Computed values

With DFT-PBEsol, we obtain for cubic ordered HgS₀.₂₅Te₀.₇₅ [No. 215] a lowest q = 0 optical phonon frequency ν_opt (minus sign if imaginary) of 13.00 cm-1.